crystal	symmetry	functional	net magnetic moment [μB per atom]
AgAl8	P-3m1, no. 164	DFT-r2SCAN	0.0